DFT results

hR24-tungsten triboride, substitutional phosphorus impurity at the boron site, 1 in 24
functional: HISS
density of electronic states g(E) within roughly 0.4 eV on either side of the Fermi level: 0.107 states/eV per atom

tetragonal Sn4SbAs2 in I-42m, substitutional indium impurity at the antimony site, 1 in 5
functional: DFT-HSE06
density of electronic states g(E) within roughly 0.4 eV on either side of the Fermi level: 0.236 states/eV per atom

monoclinic PtNb2Te6 in C2/m
functional: r2SCAN+rVV10
density of electronic states g(E) within roughly 0.4 eV on either side of the Fermi level: 0.288 states/eV per atom
VRH shear modulus G: 16.82 GPa
polycrystalline Young's modulus (Hill): 43.14 GPa
Voigt-Reuss-Hill Poisson ratio ν_VRH: 0.283

orthorhombic NbRh in Pmma, substitutional hafnium impurity at the niobium site (site 2 of 2), 1 in 12
functional: DFT-r2SCAN
density of electronic states g(E) within roughly 0.4 eV on either side of the Fermi level: 0.851 states/eV per atom

tetragonal Sc2TiZnN in P4/mmm, neutral scandium vacancy, 30-atom cell
functional: r2SCAN+rVV10
density of electronic states g(E) within roughly 0.4 eV on either side of the Fermi level: 0.628 states/eV per atom

trigonal Zr6MnSi2 in P31m, neutral silicon vacancy, 27-atom cell
functional: DFT-r2SCAN
density of electronic states g(E) within roughly 0.4 eV on either side of the Fermi level: 1.025 states/eV per atom

L12 Pt3Sn, substitutional lithium impurity at the tin site, 1 in 8
functional: DFT-HSE06
density of electronic states g(E) within roughly 0.4 eV on either side of the Fermi level: 0.367 states/eV per atom

tetragonal ScZrSi in P4/nmm, neutral scandium vacancy, 24-atom cell
functional: DFT-r2SCAN
density of electronic states g(E) within roughly 0.4 eV on either side of the Fermi level: 0.739 states/eV per atom

monoclinic BaSrRhO3 in C2/m, substitutional nitrogen impurity at the oxygen site (site 2 of 3), 1 in 18
functional: DFT-HSE06
density of electronic states g(E) within roughly 0.4 eV on either side of the Fermi level: 0.246 states/eV per atom

monoclinic Y6CSe3S2 in C2/m
functional: DFT-HSE06
density of electronic states g(E) within roughly 0.4 eV on either side of the Fermi level: 0.295 states/eV per atom

Y5Mo2S12 in C2/m
functional: MVS
remark: doubtful: a missing or small moment may come from starting with too little spin, or none
density of electronic states g(E) within roughly 0.4 eV on either side of the Fermi level: 0.326 states/eV per atom

D019 Ti3Sn in P63/mmc, Ga substituting for Sn, 1 in 6
functional: DFT-r2SCAN
density of electronic states g(E) within roughly 0.4 eV on either side of the Fermi level: 1.048 states/eV per atom

trigonal PtAgF6 in P-31c
functional: DFT-HSE06
density of electronic states g(E) within roughly 0.4 eV on either side of the Fermi level: 0.587 states/eV per atom

Ca2Cu4GaSi3 in P-4m2, neutral Si vacancy (4-fold site), 30-atom cell
functional: DFT-PBEsol
density of electronic states g(E) within roughly 0.4 eV on either side of the Fermi level: 0.425 states/eV per atom

orthorhombic CoPdNi10 in Imm2, neutral cobalt antisite on the nickel site (site 4 of 7), 36-atom cell
functional: r2SCAN+rVV10
density of electronic states g(E) within roughly 0.4 eV on either side of the Fermi level: 1.272 states/eV per atom
DOS spin polarization near E_F: -76.52 %
net magnetic moment of the simulation cell (spin only): 29.76 μ_B
highest spin magnetic moment among all atomic sites: 2.076 μ_B

monoclinic Ag5InSn in C2/c, neutral indium vacancy, 28-atom cell
functional: DFT-PBEsol
density of electronic states g(E) within roughly 0.4 eV on either side of the Fermi level: 0.277 states/eV per atom

rhombohedral HfZrNbN2 in R3m
functional: DFT (LDA)
density of electronic states g(E) within roughly 0.4 eV on either side of the Fermi level: 0.375 states/eV per atom

orthorhombic W2B3 in Imm2, neutral tungsten vacancy (10-fold site), 25-atom cell
functional: DFT-r2SCAN
density of electronic states g(E) within roughly 0.4 eV on either side of the Fermi level: 0.225 states/eV per atom

rhombohedral Sc3Hf5N8 in R-3m, neutral scandium vacancy, 32-atom cell
functional: r2SCAN+SOC
density of electronic states g(E) within roughly 0.4 eV on either side of the Fermi level: 0.197 states/eV per atom

cubic Tl2VF6 in Fm-3m, neutral vanadium vacancy, 36-atom cell
functional: r2SCAN+rVV10
density of electronic states g(E) within roughly 0.4 eV on either side of the Fermi level: 0.362 states/eV per atom
DOS spin polarization near E_F: -11.85 %
net magnetic moment of the simulation cell (spin only): 0.768 μ_B
highest spin magnetic moment among all atomic sites: 0.042 μ_B

orthorhombic nickel monosilicide in Pmmn, substitutional manganese impurity at the silicon site, 1 in 16
functional: HISS
remark: doubtful: it relaxed to a cell whose proportions differ from the given one's by over 8%
density of electronic states g(E) within roughly 0.4 eV on either side of the Fermi level: 0.151 states/eV per atom
DOS spin polarization near E_F: -3.62 %
net magnetic moment of the simulation cell (spin only): 4.506 μ_B
highest spin magnetic moment among all atomic sites: 4.225 μ_B

tetragonal CaNiAsN in P4/nmm, substitutional titanium impurity at the calcium site, 1 in 8
functional: DFT-r2SCAN
density of electronic states g(E) within roughly 0.4 eV on either side of the Fermi level: 0.363 states/eV per atom

In3GaP2Sb2 in Pm, neutral Sb vacancy (next to 1 Ga and 3 In), 32-atom cell
functional: mBEEF
density of electronic states g(E) within roughly 0.4 eV on either side of the Fermi level: 0.126 states/eV per atom

hexagonal Ti2Sn in P63/mmc, substitutional cobalt impurity at the tin site, 1 in 12
functional: DFT-r2SCAN
density of electronic states g(E) within roughly 0.4 eV on either side of the Fermi level: 0.922 states/eV per atom

NbSnS2Se2 in P-3m1, In substituting for Sn, 1 in 4
functional: optB88-vdW
density of electronic states g(E) within roughly 0.4 eV on either side of the Fermi level: 0.428 states/eV per atom

monoclinic TiVWFeCo8 in Cm
functional: DFT-r2SCAN
density of electronic states g(E) within roughly 0.4 eV on either side of the Fermi level: 0.948 states/eV per atom

La3AlN in R-3m, S substituting for N, 1 in 7
functional: DFT-HSE06
density of electronic states g(E) within roughly 0.4 eV on either side of the Fermi level: 0.395 states/eV per atom

trigonal Ti8Al4CN3 in P-3m1, substitutional oxygen impurity at the nitrogen site (site 2 of 2), 11.1% O
functional: DFT-r2SCAN
density of electronic states g(E) within roughly 0.4 eV on either side of the Fermi level: 0.422 states/eV per atom

tetragonal Fe6GaSi in P4/mmm
functional: DFT-r2SCAN
density of electronic states g(E) within roughly 0.4 eV on either side of the Fermi level: 0.728 states/eV per atom
DOS spin polarization near E_F: -43.99 %
highest spin magnetic moment among all atomic sites: 2.580 μ_B

orthorhombic La2PtPd5 in Pbam
functional: DFT-PBEsol
density of electronic states g(E) within roughly 0.4 eV on either side of the Fermi level: 0.387 states/eV per atom

cubic MgLaCuGa in F-43m, substitutional cadmium impurity at the magnesium site, 1 in 8
functional: DFT (LDA)
density of electronic states g(E) within roughly 0.4 eV on either side of the Fermi level: 0.416 states/eV per atom

cubic VMo in Fd-3m, neutral molybdenum vacancy, 32-atom cell
functional: OFR2
density of electronic states g(E) within roughly 0.4 eV on either side of the Fermi level: 1.021 states/eV per atom